DFT results

compound	case	theory	remark	result
dissociation of adsorbed RuOF₄ into adsorbed RuOF₃ and F on B-precovered Ru(0001) (23.6 B atoms per nm²)	1.02 nm² cell	optB88-vdW//rev-vdW-DF2	the same calculation in rev-vdW-DF2 missed its lab check on clean surfaces' barriers; it may split as it lands; the layer has a lower arrangement that the search missed; the search may have missed a lower arrangement of the layer	activation barrier from the adsorbed reactant 0.21 eV
reaction Rh(acac)(cod)* → Rh(cyclo[CH2CH2CHCHCH2CHCHCH])(acac)* + H* on Rh(211) precovered with 11.2 H per nm²	1.78 nm² cell, acac: acetylacetonate, cod: 1,5-cyclooctadiene	r2SCAN+rVV10//rev-vdW-DF2	the same calculation in rev-vdW-DF2 missed its lab check on clean surfaces' barriers; the slab's lower magnetic state isn't used	activation barrier from the adsorbed reactant 1.02 eV
the reaction Mo(CH2CHCHCH2)3* → Mo(CH2CHCHCH2)2(CH2CHCCH2)* + H* on Mo(110) precovered with 9.1 CO per nm²	1.75 nm² cell	RPBE//rev-vdW-DF2	the program warned about an electronic state; includes a transfer of charge that depends on the cell, and is probably overstated	activation barrier from the adsorbed reactant 3.90 eV
CH₃OH* → CH₂OH* + H* on Ir(111) precovered with 2.9 PF₃/nm²	1.03 nm² cell	rev-vdW-DF2	this method missed its lab check on clean surfaces' barriers	activation barrier from the adsorbed reactant 0.76 eV; reverse activation barrier from the separately adsorbed products 0.94 eV; energy of the transition state less that on the clean surface, both relative to the gas -0.02 eV